Computed values

* MgB (space group P6₃/mmc, No. 194): r2SCAN D_calc 2.31 g/cm^3, E_hull (compound itself excluded from the hull) 11 meV atom⁻¹, atomisation energy per atom 4.08 eV per atom, DOS at the Fermi level 0.23 per eV per atom